Calculated properties

Task: estimate the DFT (r2SCAN) result for the La-Ni-Cu compound LaNi3Cu9 (#12).
Answer: DOS at the Fermi level 0.45 per eV per atom